Calculated properties

Calculations on F on O's site next to In on Hf's site in monoclinic HfO2 (P21/c) (in its lowest form at each charge) with HSEsol (remark: the supercell may bias an open shell's anisotropy; not checked against measurements) yield a rate of change of the formation energy with equibiaxial tensile strain in (001), charge +1, Fermi level at the top of the valence band of -41 meV/% and a rate of change of formation energy with axial tensile strain, stress applied along [100] only, charge +1, electron chemical potential at the valence band maximum of 0 meV/%. Calculations on the (N_{O} + Ca_{Ga}) complex in monoclinic Ga₂O₃ (in its lowest form at each charge) with DD-r2SCAN (remark: the supercell may bias an open shell's anisotropy; not checked against measurements) yield a rate of change of the formation energy with equibiaxial tensile strain in (001), charge +3, Fermi level at the top of the valence band of -226 meV/% and a rate of change of formation energy with axial tensile strain, stress applied along [100] only, charge +3, electron chemical potential at the valence band maximum of 0 meV/%. Calculations on the (Ti_{Hf} + Mg_{Hf}) complex in ordered Hf₀.₅Zr₀.₅O₂ (#7) (an ordered alloy, in its lowest form at each charge) with r2SCAN (remark: the pair may not be bound; the supercell may bias an open shell's anisotropy; not checked against measurements) yield a rate of change of the formation energy with equibiaxial tensile strain in (001), charge -3, Fermi level at the top of the valence band of -8 meV/% and a rate of change of formation energy with axial tensile strain, stress applied along [100] only, charge -3, electron chemical potential at the valence band maximum of 57 meV/%. With r2SCAN, we obtain for the (V_{Hf} + Si_{Hf}) complex in tetragonal HfSiO₄ (#141) (in its lowest form at each charge) (remark: the supercell may bias an open shell's anisotropy; not checked against measurements) a formation energy sensitivity to equibiaxial tensile strain in the (001) plane for the defect with charge 0, ∂E_form/∂ε of 45 meV/%, a minimum ∂E_form/∂ε over orientations, uniaxial tension along [100] with lateral relaxation, charge state 0 of -22 meV/% and a dE_f/dε for uniaxial stress ∥ [100] (ε > 0 in tension, q = 0, max. over orientations) of 64 meV/%.